First-principles data

Crystal, System, Theory, Remark, Momentum-transfer cross section at 100 eV [Å²], Momentum-transfer cross section at 300 eV [Å²], Momentum-transfer cross section at 1000 eV [Å²], Momentum-transfer cross section at 3000 eV [Å²]
single gas-phase pair of neutral Ge and Zr atoms, "energy: CM frame, scattering: classical, potential: repulsive part, state: lowest found", scalar-relativistic LDA, not checked against measurements, 4.33, 2.67, 1.44, 0.772
single gas-phase pair of neutral Be and Nb atoms, "energy: CM frame, scattering: classical, potential: repulsive part, state: lowest found", scalar-relativistic ωB97M-V, not checked against measurements, 2.22, 1.20, 0.529, 0.212
an isolated pair of neutral H and Ni atoms, "lowest electronic state found, classical scattering by the repulsive part of the potential, by centre-of-mass energy", scalar-relativistic r²SCAN, not checked against measurements, 0.716, 0.342, 0.124, 0.0368
single gas-phase pair of neutral O and K atoms, "energy: CM frame, scattering: classical, potential: repulsive part, state: lowest found", scalar-relativistic r²SCAN, not checked against measurements, 2.07, 1.22, 0.546, 0.216
single gas-phase pair of neutral Sr and Au atoms, "energy: CM frame, scattering: classical, potential: repulsive part, state: lowest found", scalar-relativistic LDA, not checked against measurements, 5.14, 3.37, 1.96, 1.08
single gas-phase pair of neutral Na and Mo atoms, "energy: CM frame, scattering: classical, potential: repulsive part, state: lowest found", scalar-relativistic PBE0, not checked against measurements, 3.47, 1.92, 0.953, 0.447
single gas-phase pair of neutral Be and Tc atoms, "energy: CM frame, scattering: classical, potential: repulsive part, state: lowest found", scalar-relativistic PBE0, not checked against measurements, 2.17, 1.19, 0.533, 0.220
an isolated pair of neutral Nb and Xe atoms, "lowest electronic state found, classical scattering by the repulsive part of the potential, by centre-of-mass energy", scalar-relativistic MP2, not checked against measurements, 5.86, 3.62, 1.94, 1.04
single gas-phase pair of neutral Zn and Cs atoms, "energy: CM frame, scattering: classical, potential: repulsive part, state: lowest found", scalar-relativistic CCSD(T), not checked against measurements, 4.71, 2.92, 1.64, 0.862
single gas-phase pair of neutral Xe and Hf atoms, "energy: CM frame, scattering: classical, potential: repulsive part, state: lowest found", scalar-relativistic PBE0, not checked against measurements, 6.03, 3.76, 2.11, 1.18
an isolated pair of neutral Cl and Xe atoms, "lowest electronic state found, classical scattering by the repulsive part of the potential, by centre-of-mass energy", scalar-relativistic ωB97M-V, not checked against measurements, 4.91, 2.89, 1.41, 0.677
single gas-phase pair of neutral Te and La atoms, "energy: CM frame, scattering: classical, potential: repulsive part, state: lowest found", scalar-relativistic Hartree-Fock, not checked against measurements, 6.63, 4.04, 2.19, 1.15